DFT results

Q: What does HSE06 give for Sr3Sc2O6 (space group Cmce)?
A: The computed least direct gap is 4.09 eV, the density is 4.52 g/cm³ and the energy above competing phases is 34 meV/atom.

Q: What does r²SCAN give for MgAl3GeN5 (space group Pmn21)?
A: The computed least direct gap is 4.15 eV.

Task: estimate the HSE06 result for CaPd3Ti4O12 (space group Im-3).
Answer: computed least direct gap 2.14 eV and computed band gap with spin-orbit coupling 2.12 eV

Q: What does HSE06 give for CdInSbTe (space group R3m)?
A: The computed least direct gap is 0.82 eV.

Task: estimate the r²SCAN result for Ca3AlAs3 (space group Pnma).
Answer: computed least direct gap 1.08 eV

Task: estimate the r2SCAN+U result for HoCdMnScO6 (space group R3) (remark: 4f levels left out).
Answer: computed least direct gap 2.62 eV

Task: estimate the HSE06 result for CaAl2O4 (space group P63).
Answer: computed least direct gap 5.99 eV

Task: estimate the HSE06 result for MgMoTeO6 (space group P21212).
Answer: computed least direct gap 4.28 eV

Q: What does HSE06 give for MgB2C2 (space group Cmce)?
A: The computed least direct gap is 2.00 eV.

Task: estimate the r²SCAN result for Sr2Y2O5 (space group Cmcm).
Answer: computed least direct gap 3.80 eV

Q: What does r²SCAN give for AgHf2O3(BO3) (space group P321)?
A: The computed least direct gap is 3.68 eV.

Task: estimate the HSE06 result for AgInS2 (space group R-3m).
Answer: computed least direct gap 0.91 eV
As measured, AgInS2 (chalcopyrite, I-42d) has a band gap of 1.87 eV (300 K).